First-principles data

Task: estimate the TASK result for O vacancy with added N near the amorphous SiO2/amorphous InGaZnO4 interface (1.2 Å deep in a-InGaZnO4, measured from interface 2) (remark: one site in one model; one charge is only metastable; the glass itself may hold the carrier; includes a wider rearrangement of the stack; its depth differs with its charge; the same calculation in HSE06 missed its lab check).
Answer: defect level (+3/+2) above EV of a-InGaZnO4 -0.73 eV

Task: estimate the DFT-r2SCAN result for an O vacancy with added SH near the a-Al2O3/a-InGaZnO4 interface (0.6 Å deep in a-Al2O3, measured from interface 1) (remark: one site in one model; a metastable level in HSE06; the glass itself may hold the carrier; the passivant doesn't stay bonded at the defect; the defect moves or rebonds away from this site; includes a wider rearrangement of the stack; an unsure charge correction; its depth differs with its charge; the same calculation in HSE06 missed its lab check).
Answer: defect level (+5/+4) above EV of a-InGaZnO4 0.68 eV

Task: estimate the DFT-r2SCAN result for the Al-decorated O vacancy (2 adjacent Hf replaced with 2 Al) in the vicinity of the a-HfO2-on-a-InGaZnO4 interface (0.0 Å deep in a-HfO2, measured from interface 1) (remark: one site in one model; one charge is only metastable; the glass itself may hold the carrier; the defect moves or rebonds away from this site; includes a wider rearrangement of the stack; an unsure charge correction; the same calculation in HSE06 missed its lab check).
Answer: defect level (+1/0) above EV of a-InGaZnO4 -0.04 eV